1. fcc Ir Σ3 [1-10] ATGB with (55-7)/(-1-13) planes: r²SCAN (remark: this method missed its lab check) EGB 1.4 J m-2, excess volume divided by interface area, δV 0.23 Å
2. asymmetric 50.1° grain boundary (2 -3 0)/(-2 8 -7) (Σ39) in fcc Cu: RPBE (remark: not checked against measurements; a lower structure may exist) EGB 0.77 J m-2
3. asymmetric 51.7° grain boundary (6 -8 5)/(2 0 -1) (Σ25) in fluorite NiSi2: r²SCAN (remark: not checked against measurements) EGB 1.08 J m-2
4. the asymmetric 43.2° grain boundary (5 -8 4)/(-10 -2 1) (Σ35) in bcc Mo: PBEsol (remark: not checked against measurements) EGB 1.98 J m-2